First-principles data

With DFT-r2SCAN, we obtain for Ba2MgZn3In4 [P-4m2] a plasma energy ħω_p of 4.86 eV, a square root of the mean-square Fermi velocity of 7.56 ×10⁵ m/s, a ρ0 × λ of 16.3 ×10⁻¹⁶ Ω m², a lowest Drude plasma frequency of 4.60 eV, a largest principal plasma frequency of 4.99 eV and a resistivity scaling figure of merit ρλ for the best axis of 15.0 ×10⁻¹⁶ Ω m².
With DFT-r2SCAN, we obtain for tetragonal RuNiSrP2 [I-4m2] a N(EF) of 0.56 per eV per atom.
With r2SCAN+rVV10, we obtain for triclinic C7H9CuNO7P2 [P-1] a density of states effective mass for electrons of 25 mₑ, an effective density of states in the conduction band at room temperature of 3.1e+21 cm^-3, a separation between the lowest conduction band and the next one of the same spin of 1.07 eV, an effective hole mass of 18 mₑ, a valence-band density-of-states effective mass of 8.3 mₑ and an effective valence band density of states (300 K) of 6e+20 cm^-3.
With DFT-r2SCAN, we obtain for monoclinic SrPO3F [P21/c] a r²SCAN bandgap excluding SOC of 6.32 eV.
Calculations on trigonal Zn7Au2Pt [P3m1] with DFT-r2SCAN yield an imaginary dielectric function ε2 (interband only) at 3 eV of 7.3 and an imaginary dielectric function ε2 (interband only) at 5 eV of 4.3.
With DFT-r2SCAN, we obtain for La2InSbO7 [Imma] a B/G of 2.09, a longitudinal sound velocity vL of 6.35 km s⁻¹, a vt of 3.43 km s⁻¹, an average sound velocity of 3.83 km s⁻¹, a ΘD of 471 K and a minimum lattice thermal conductivity κ_min of 1.3 W m-1 K-1.
With DFT-r2SCAN, we obtain for Mg5Pd4Pt [P4/mmm] a density of states at the Fermi energy including spin-orbit interaction of 0.33 per eV per atom.
Calculations on monoclinic Sn2La8Si [C2/m] with DFT-r2SCAN yield an electron occupation of the 5d subshell per lanthanum atom of 2.3, a mean energy of the filled lanthanum 5d states measured from the Fermi level of -1.39 eV, an electron occupation of the 4f subshell per lanthanum atom of 0.1, a mean energy of the filled lanthanum 4f states measured from the Fermi level of -1.06 eV, an electron occupation of the 5s subshell per tin atom of 1.3 and a mean energy of the filled tin 5s states measured from the Fermi level of -7.20 eV.
With r2SCAN+rVV10, we obtain for monoclinic ZrMn2Tl3Te6 [C2/m] a nearest-neighbour bond length d(Mn–Te) of 2.88 Å, a nearest-neighbour bond length d(Zr–Te) of 2.91 Å and a nearest-neighbour bond length d(Tl–Te) of 3.33 Å.
Calculations on monoclinic PuHg2F8 [C2] with r2SCAN shifted to the HSE06 gap yield a direct absorption edge (α = 1 μm⁻¹) of 3.72 eV, a calculated absorption onset relative to the band gap of 0.03 eV, a direct absorption edge (α = 10 μm⁻¹) of 5.29 eV, a direct absorption coefficient at 589 nm of 0.00 per μm and a limiting efficiency of a 0.5-micrometre-thick solar cell based on the direct absorption spectrum of 0.5 %.
Calculations on monoclinic ZrPdBaS3 [P21/m] with DFT-r2SCAN yield a formation energy of -1.75 eV per atom.
With r2SCAN+rVV10, we obtain for orthorhombic Sn3SeS3 [Cmcm] a formation energy of -0.38 eV per atom.